Simulation summary

tetragonal TaVRu₂(110) [P4/mmm], 10.3 Å film by PBEsol => theoretical band gap Eg 0.00 eV
Sr2Sc2CAs2 [P-6m2] by PBEsol => a-axis length 4.011 angstrom, lattice parameter c 12.47 angstrom